[DFT (PBE)] scandium yttrium oxide (ScYO₃) in #167, P = 5 GPa: directionally averaged hole effective mass (harmonic mean) = 0.826 m_0